First-principles data

Formula; Case; Theory; Remark; Net s spin on the atom (in its PAW sphere) [electrons]; Net p spin on the atom (in its PAW sphere) [electrons]
amorphous InGaZnO₄ quenched at 270 K/ps; "O atom (neighbours Ga at 1.82 Å (which has 4 O), Zn at 1.92 Å (4 O), In at 2.06 Å (6 O); 2.37 Å from the defect) at interstitial H (charge 0; as H on metal; nearest metals Zn at 1.7 Å, Ga at 2.4 Å, Zn at 2.5 Å, Ga at 2.8 Å and In at 3.0 Å)"; LAK on r2SCAN geometries; "a learned potential made the glass; the structure isn't a minimum in HSE06; this form is never the stable one in HSE06"; 0.005; 0.146